rev-vdW-DF2 run on MgSnS2 in P4mm finished: calculated electronic band gap = 0.65 eV